DFT results

When manganese on the germanium site (Mn_{Ge}) in β-trigermanium tetranitride (site fraction 1/18) is calculated with MS0 (remark: doubtful: it includes the strain energy of another functional's geometry), the ΔE_sub is 1.0 eV.
We ran PBEsol+D3(BJ)+SOC on a neutral lithium interstitial defect (Li_{i}) in Al4N2PAs in P3m1 (supercell size: 32 atoms, reference: pure elements) (remark: doubtful: it includes the strain energy of another functional's geometry) and found that its ΔEf is 0.1 eV.
When LaCuNiGe2 (100) in I-4m2 (film 4.2 angstroms in thickness) is calculated with PET-OMat-S (machine-learned potential), the E_surf is 1.1 J m⁻².
We ran DFT (LDA) on CoSn4 (110) in Ccce (film 8.2 angstroms in thickness) and found that its density of electronic states g(E) within roughly 0.2 eV on either side of the Fermi level is 0.643 states/eV per atom.
We ran r2SCAN+SOC on TiAg4 (100) in I4/m (film 9.6 angstroms in thickness) (remark: doubtful: it includes the strain energy of another functional's geometry) and found that its E_surf is 1.6 J m⁻².
We ran TM on Nb2Mo3S7Se3 in Cm and found that its density of electronic states g(E) within roughly 0.4 eV on either side of the Fermi level is 0.270 states/eV per atom.
We ran r2SCAN+rVV10+SOC on the (11-20) surface of Pt3Pd2Zn4 in P-3m1 (8.5 Å film) (remark: doubtful: it includes the strain energy of another functional's geometry) and found that its E_surf is 1.8 J m⁻².
When a neutral vacancy on the titanium sublattice (V_{Ti}) (8-fold site) in Ti5Te8 in C2/m (Te-rich environment, 26 atoms per supercell) is calculated with hybrid DFT (HSE06) (remark: doubtful: it includes the strain energy of another functional's geometry), the ΔEf is -1.1 eV.